First-principles data

low-density non-crystalline InGaZnO4 (mass density 5.53 g/cm³), Zn atom (bonded to 4 O; 1.85 Å from the defect) at an O vacancy (charge 0; the missing O was bonded to 1 In, 1 Ga and 1 Zn; nearest metals Ga at 1.6 Å, In at 1.8 Å, Zn at 1.9 Å, Zn at 3.1 Å and Zn at 3.1 Å) by HSE06 on r2SCAN geometries (remark: such values missed their lab check; a learned potential made the glass; includes a lasting rearrangement of the glass) => C_Q(⁶⁷Zn) -11.6 MHz